DFT results

1. Lu$_{2}$TiO$_{5}$ (space group Ama2, no. 40): Boltzmann equation in the hybrid HSE06 ratio of coherences' conductivity κ$_{C}$ to total lattice thermal conductivity at 300 K (Boltzmann equation, HSE06) 7.56 %, κ$_{lat}$ anisotropy (most conductive over least conductive direction) at T = 300 K in HSE06 1.7, lowest principal lattice thermal conductivity κ$_{lat}$ at T = 300 K with the HSE06 hybrid functional 4.26 W m-1 K-1, mode-averaged phonon linewidth normalized by frequency at 300 K with the HSE06 hybrid functional 3.4 %, direction-averaged lattice thermal conductivity κ$_{lat}$ at 300 K from the HSE06 phonon BTE 5.30 W m-1 K-1